DFT results

## B- and P-doped silica glass with B:P:Si = 3:2:14 (simulated as Si28B6P4O75), reaction B-O + HBr → B-Br + H-O of one molecule with one B-O bond, for one 1.38 Å B–O bond chosen for a low-energy transition state, attacked B bonded to 3 O, leaving O bonded to 1 B and 1 Si with a bond angle of 127°
transition-state theory on r²SCAN+rVV10 results
remark: not checked against measurements; the glass is a bond-switching model; may be several orders of magnitude too high; no tunnelling or back reaction
log₁₀ k (k in s⁻¹, from the reactant complex, 25 °C): -8.1
lg r at 25 °C (reaction frequency r per bond in s⁻¹, gas uptake equilibrated at 1 bar): -8.1

## outward diffusion of C at the Al-terminated γ-TiAl(110) surface, indices of the four-atom cell, 1.5 C atoms/nm², from its most stable site 2.15 to 5 Å deep to that up to 2.15 Å deep
r²SCAN+rVV10 + harmonic transition-state theory on rescaled rev-vdW-DF2 geometries and vibrations results
remark: not checked against measurements; the slab may have a lower magnetic state; a whole plane shifted sideways, so it may depend on the slab's size
log₁₀ k (T = 200 °C, k in s⁻¹): -13.1
log₁₀ k (T = 300 °C, k in s⁻¹): -8.5
log₁₀ k (T = 400 °C, k in s⁻¹): -5.3

## O diffusion into the Si/Ti-terminated Ti5Si3(0001) surface, 2.1 O atoms/nm², from the lowest-energy site within 2.15 Å below the surface to the lowest-energy site at a depth of 2.15–4.3 Å
r²SCAN+rVV10 + harmonic transition-state theory on rescaled rev-vdW-DF2 geometries and vibrations results
remark: not checked against measurements; the slab may have a lower magnetic state
log₁₀ k (T = 200 °C, k in s⁻¹): -16.8
log₁₀ k (T = 300 °C, k in s⁻¹): -11.6
log₁₀ k (T = 400 °C, k in s⁻¹): -8.0

## Hf2Si2O5N2 glass, reaction Hf-O + HBr → Hf-Br + H-O of one molecule with one Hf-O bond, at one 2.02 Å bond picked for a low transition state, with the attacked Hf bonded to 3 O and 2 N, and the leaving O to 1 Si and 1 Hf at an angle of 104° to the bond
transition-state theory on r²SCAN+rVV10 results
remark: not checked against measurements; a learned potential made the glass; may be several orders of magnitude too high; the search is unsure in glasses with a metal; the attacked bond doesn't fully break; no tunnelling or back reaction
log₁₀ k (k in s⁻¹, from the reactant complex, 25 °C): 11.0
lg r at 25 °C (reaction frequency r per bond in s⁻¹, gas uptake equilibrated at 1 bar): -4.4

## outdiffusion of nitrogen at the Al3Ta(110) surface with Al termination, 1.4 N/nm², most stable site at 2.15–5 Å depth → most stable site at depth ≤ 2.15 Å
r²SCAN+rVV10 + harmonic transition-state theory on rescaled rev-vdW-DF2 geometries and vibrations results
remark: not checked against measurements
log₁₀ k (T = 200 °C, k in s⁻¹): 0.3
log₁₀ k (T = 300 °C, k in s⁻¹): 2.5
log₁₀ k (T = 400 °C, k in s⁻¹): 4.0

## amorphous silicon oxycarbide with 9% C and no H (modelled as Si42C10O64), reaction Si-C + H2S → Si-SH + H-C of one molecule with one Si-C bond, at one 1.89 Å bond picked as typical, with the attacked Si bonded to 2 O and 2 C, and the leaving C to 4 Si at angles of 82°, 112° and 120° to the bond
transition-state theory on r²SCAN+rVV10 results
remark: not checked against measurements; the glass is a bond-switching model; may be several orders of magnitude too high; no tunnelling or back reaction
log₁₀ k (k in s⁻¹, from the reactant complex, 25 °C): -51.0
lg r at 25 °C (reaction frequency r per bond in s⁻¹, gas uptake equilibrated at 1 bar): -51.2

## inward diffusion of N at the Si/Ti-terminated TiSi(210) surface, axes b < c < a, 1.0 N atoms/nm², from its most stable site on the surface to that up to 2.15 Å deep
r²SCAN+rVV10 + harmonic transition-state theory on rescaled rev-vdW-DF2 geometries and vibrations results
remark: not checked against measurements; a lower route may have been missed
log₁₀ k (T = 200 °C, k in s⁻¹): -1.6
log₁₀ k (T = 300 °C, k in s⁻¹): 1.0
log₁₀ k (T = 400 °C, k in s⁻¹): 2.8

## amorphous Ta3N5, reaction Ta-N + H2 → Ta-H + H-N of one molecule with one Ta-N bond, at one 2.2 Å bond picked for a low transition state, with the attacked Ta bonded to 6 N, and the leaving N to 4 Ta at angles of 96°, 98° and 160° to the bond
transition-state theory on r²SCAN+rVV10 results
remark: not checked against measurements; a learned potential made the glass; the search is unsure in glasses with a metal; the attacked bond doesn't fully break; no tunnelling or back reaction
log₁₀ k (k in s⁻¹, from the reactant complex, 400 °C): 10.1
lg r at 400 °C (reaction frequency r per bond in s⁻¹, gas uptake equilibrated at 1 bar): -0.3
log₁₀ k (k in s⁻¹, from the reactant complex, 900 °C): 11.1
lg r at 900 °C (reaction frequency r per bond in s⁻¹, gas uptake equilibrated at 1 bar): 2.5

## GeSe2 glass, reaction Ge-Se + H2O → Ge-OH + H-Se of one molecule with one Ge-Se bond, at one 2.4 Å bond picked for a low product, with the attacked Ge bonded to 4 Se, and the leaving Se to 1 Se and 1 Ge at an angle of 108° to the bond
transition-state theory on r²SCAN+rVV10 results
remark: not checked against measurements; a learned potential made the glass; may be several orders of magnitude too high; a higher saddle may lie on the way; no tunnelling or back reaction
log₁₀ k (k in s⁻¹, from the reactant complex, 25 °C): -4.3
lg r at 25 °C (reaction frequency r per bond in s⁻¹, gas uptake equilibrated at 1 bar): -8.8

## migration of atomic sulfur into the Ru(10-15) stepped surface, 1.0 sulfur atoms nm⁻², surface to subsurface (depth ≤ 2.15 Å), most stable site in each region
r²SCAN+rVV10 + harmonic transition-state theory on rescaled rev-vdW-DF2 geometries and vibrations results
remark: not checked against measurements; the saddle leads to a state with a displaced host atom
log₁₀ k (T = 200 °C, k in s⁻¹): -40.4
log₁₀ k (T = 300 °C, k in s⁻¹): -31.2
log₁₀ k (T = 400 °C, k in s⁻¹): -24.8

## inward diffusion of H at the Mo(100) surface, the most weakly bound atom of an adsorbed layer of 10.1 H atoms/nm² (8 per cell), with the others left on the surface, from its most stable site up to 2.15 Å deep to that 2.15 to 4.3 Å deep, no tunneling
r²SCAN+rVV10 + harmonic transition-state theory on rescaled rev-vdW-DF2 geometries and vibrations results
remark: not checked against measurements
log₁₀ k (T = 200 °C, k in s⁻¹): 8.6
log₁₀ k (T = 300 °C, k in s⁻¹): 9.4
log₁₀ k (T = 400 °C, k in s⁻¹): 10.0

## migration of atomic hydrogen into the Rh(211) stepped surface, 1.4 × 10¹⁴ H atoms/cm², from the preferred subsurface site in the top 2.15 Å to the preferred site 2.15–4.3 Å deep, tunneling not included
rev-vdW-DF2 + harmonic transition-state theory results
remark: this method missed its lab check
log₁₀ k (T = 200 °C, k in s⁻¹): 6.5
log₁₀ k (T = 300 °C, k in s⁻¹): 7.6
log₁₀ k (T = 400 °C, k in s⁻¹): 8.4

## H diffusing outward at the Pd(111) surface, 15.1 atoms of H per nm² adsorbed (9 per cell), weakest-bound atom's move from its most favourable site 2.15–4.3 Å below the surface to its most favourable site at most 2.15 Å below, the others remaining on the surface, no tunnelling contribution
rev-vdW-DF2 + harmonic transition-state theory results
remark: not checked against measurements
log₁₀ k (T = 200 °C, k in s⁻¹): 9.3
log₁₀ k (T = 300 °C, k in s⁻¹): 9.8
log₁₀ k (T = 400 °C, k in s⁻¹): 10.1

## outward hopping of F atoms at the IrAl(110) surface with Al/Ir termination, least tightly bound of 3 adsorbed F per cell (5.9 per nm²), returning to its most stable surface site from its most stable site up to 2.15 Å below, with the others kept on the surface
rev-vdW-DF2 + harmonic transition-state theory results
remark: not checked against measurements; a whole plane shifted sideways, so it may depend on the slab's size; the saddle leads to a state with another adatom moved
log₁₀ k (T = 200 °C, k in s⁻¹): 12.4
log₁₀ k (T = 300 °C, k in s⁻¹): 12.5
log₁₀ k (T = 400 °C, k in s⁻¹): 12.6

## inward N diffusion at Ti(0001), 1.9 nitrogen atoms nm⁻², surface to subsurface (depth ≤ 2.15 Å), most stable site in each region
rev-vdW-DF2 + harmonic transition-state theory results
remark: this method missed its lab check; magnetic, but relaxed without spin
log₁₀ k (T = 200 °C, k in s⁻¹): 6.5
log₁₀ k (T = 300 °C, k in s⁻¹): 7.7
log₁₀ k (T = 400 °C, k in s⁻¹): 8.5

## Y2Si2O7 glass, reaction Si-O + NH3 → Si-NH2 + H-O of one molecule with one Si-O bond, at one 1.61 Å bond chosen for a low-energy saddle point, where the Si under attack has 4 O neighbours and the leaving O has 1 Si and 2 Y, its other bonds lying at 88° and 141° to this one
transition-state theory on r²SCAN+rVV10 results
remark: not checked against measurements; a learned potential made the glass; other bonds change too; the search is unsure in glasses with a metal; the highest of 2 saddles; includes the molecule's move from another atom, where it may react more easily; the attacked bond doesn't fully break; no tunnelling or back reaction
log₁₀ k (k in s⁻¹, from the reactant complex, 400 °C): 5.0
log₁₀ k (k in s⁻¹, from the reactant complex, 900 °C): 8.6

## outdiffusion of oxygen at the ZrSi2(021) surface with Si termination, axes c < a < b, the most weakly bound atom of an adsorbed layer of 9.8 O atoms/nm² (6 per cell), with the others left on the surface, from its most stable site up to 2.58 Å deep to that on the surface
RPBE + harmonic transition-state theory on rescaled rev-vdW-DF2 geometries and vibrations results
remark: not checked against measurements; metastable, as a structure with a displaced host atom lies lower; magnetic, but relaxed without spin
log₁₀ k (T = 200 °C, k in s⁻¹): 10.1
log₁₀ k (T = 300 °C, k in s⁻¹): 10.6
log₁₀ k (T = 400 °C, k in s⁻¹): 11.0

## N diffusion into the Co/Si-terminated CoSi(100) surface, θ_N = 5.1 nm⁻² (4 atoms/cell), least-bound adatom, IS: lowest on-surface minimum, FS: lowest subsurface minimum at depth ≤ 2.15 Å, rest of the adlayer still adsorbed
r²SCAN+rVV10 + harmonic transition-state theory on rescaled rev-vdW-DF2 geometries and vibrations results
remark: not checked against measurements; the slab may have a lower magnetic state; metastable, as a structure with two adatoms bonded lies lower; the saddle leads to a state with a displaced host atom
log₁₀ k (T = 200 °C, k in s⁻¹): 3.6
log₁₀ k (T = 300 °C, k in s⁻¹): 5.3
log₁₀ k (T = 400 °C, k in s⁻¹): 6.5

## inward B diffusion at Nb(110), 1.6 boron atoms nm⁻², surface to subsurface (depth ≤ 2.15 Å), most stable site in each region
r²SCAN+rVV10 + harmonic transition-state theory on rescaled rev-vdW-DF2 geometries and vibrations results
remark: not checked against measurements
log₁₀ k (T = 200 °C, k in s⁻¹): 6.0
log₁₀ k (T = 300 °C, k in s⁻¹): 7.2
log₁₀ k (T = 400 °C, k in s⁻¹): 8.0

## inward diffusion of O at the Cu(111) surface, the most weakly bound atom of an adsorbed layer of 5.9 O atoms/nm² (3 per cell), with the others left on the surface, from its most stable site on the surface to that up to 2.15 Å deep
r²SCAN+rVV10 + harmonic transition-state theory on rescaled rev-vdW-DF2 geometries and vibrations results
remark: not checked against measurements; rough, as the saddle is mainly a motion of other atoms; the saddle leads to a state with another adatom moved
log₁₀ k (T = 200 °C, k in s⁻¹): 1.3
log₁₀ k (T = 300 °C, k in s⁻¹): 3.4
log₁₀ k (T = 400 °C, k in s⁻¹): 4.9

## outdiffusion of fluorine at the TaSi2(10-12) surface with Si termination, least tightly bound of 10 adsorbed F per cell (9.8 per nm²), returning to its most stable surface site from its most stable site up to 2.15 Å below, with the others kept on the surface
rev-vdW-DF2 + harmonic transition-state theory results
remark: not checked against measurements; the layer reconstructs the surface, and other reconstructions may be lower; metastable, as a structure with a displaced host atom lies over 1 eV lower; the saddle leads to a state with another adatom moved
log₁₀ k (T = 200 °C, k in s⁻¹): 10.8
log₁₀ k (T = 300 °C, k in s⁻¹): 11.1
log₁₀ k (T = 400 °C, k in s⁻¹): 11.4

## HfSiO4 glass, reaction Si-O + CH3OH → Si-OCH3 + H-O of one molecule with one Si-O bond, for cleavage of one typical 1.63 Å bond between the Si under attack (bound to 4 O) and the departing O (bound to 1 Si and 1 Hf, bond angle 137°)
transition-state theory on r²SCAN+rVV10 results
remark: not checked against measurements; a learned potential made the glass; other bonds change too; may be several orders of magnitude too high; the search is unsure in glasses with a metal; the highest of 2 saddles; includes the molecule's move from another atom, where it may react more easily; the attacked bond doesn't fully break; a higher saddle may lie on the way; no tunnelling or back reaction
log₁₀ k (k in s⁻¹, from the reactant complex, 25 °C): -20.5

## inward H transport at the C54-TiSi2(131) surface terminated by both Si and Ti, axes a < b < c, the most weakly bound atom of an adsorbed layer of 9.5 H atoms/nm² (7 per cell), with the others left on the surface, from its most stable site up to 2.15 Å deep to that 2.15 to 4.3 Å deep, no tunneling
RPBE + harmonic transition-state theory on rescaled rev-vdW-DF2 geometries and vibrations results
remark: not checked against measurements
log₁₀ k (T = 200 °C, k in s⁻¹): 8.0
log₁₀ k (T = 300 °C, k in s⁻¹): 8.8
log₁₀ k (T = 400 °C, k in s⁻¹): 9.5

## amorphous ZnSnO3, reaction Zn-O + H2 → Zn-H + H-O of one molecule with one Zn-O bond, at one 1.99 Å bond picked as typical, with the attacked Zn bonded to 4 O, and the leaving O to 4 Zn at angles of 90°, 109° and 113° to the bond
transition-state theory on r²SCAN+rVV10 results
remark: not checked against measurements; a learned potential made the glass; other bonds change too; may be several orders of magnitude too high; the search is unsure in glasses with a metal; reducing the cations instead may be far more favourable; includes the molecule's move from another atom, where it may react more easily; a higher saddle may lie on the way; no tunnelling or back reaction
log₁₀ k (k in s⁻¹, from the reactant complex, 25 °C): 5.4